First-principles data

BaYb2F8 (space group C2/m) was studied in DFT-PBE, where its total magnetic moment per atom equals 0.2 μ_B/atom. KCuMnS3 (space group Cmcm) was studied in DFT-PBE, where its total magnetic moment per atom equals 0.0 μ_B/atom. V2MoO6 (space group P42/mnm) was studied in DFT (r2SCAN), where its total magnetic moment per atom equals 0.4 μ_B/atom. epsilon1-Cu3Ge (space group Pmmn) was studied in DFT (r2SCAN), where its total magnetic moment per atom equals 0.0 μ_B/atom.